| Formula | Space group | Case | Functional | Computed band gap [eV] | observed |
|---|---|---|---|---|---|
| cobalt digermanide(100) slab | C2/m, No. 12 | 7.2-Å-thick slab | HSE06 | 0.00 | bulk CoGe2 (phase not stated): band gap 0 eV (metallic, no gap) |